Simulation summary

| formula | symmetry | case | method | remark | result |
|---|---|---|---|---|---|
| non-crystalline InGaZnO4 formed by cooling at 3 kelvin per picosecond | - | Zn atom (bonded to 4 O at 1.88 to 2.10 Å), defect-free, quenched sample 4 | r²SCAN | such values missed their lab check; a learned potential made the glass | ⁶⁷Zn NMR quadrupolar coupling parameter C_Q 34.7 MHz; quadrupolar asymmetry parameter η_Q 0.56 |
| SiH3(NEt2) adsorbed on bare Si(100), with buckled dimers (p(2×2)) | - | coverage 0.85 per nm², intact | HSE06-D3//r²SCAN+rVV10 | the same calculation in r2SCAN+rVV10 missed its lab check; at best metastable, as a reacted form is lower in r2SCAN+rVV10 | ΔE_ads (negative means binding) -1.96 eV |
| tetragonal Nb4NiSi | P4/mcc | r2SCAN structure | LAK | - | average Fermi velocity 2.41 ×10⁵ m/s |
| polar orthorhombic (Pca21) Hf0.5Zr0.5O2 with Sc on 6.25% of the cation sites and compensating vacancies on 1.56% of the O sites | - | (001) film at -1% biaxial strain, one quasi-random Hf15Zr15Sc2O63 cell, uniform polarization reversal with the polar and spacer layers swapping roles | GGA-PBEsol | not checked against measurements | energy barrier for polarization reversal 52.5 meV per formula unit; energy difference between the reversed and initial states at fixed dopant positions 15.9 meV per formula unit; half of the polarisation reversal 2P_s along the c-axis 53.2 μC cm⁻² |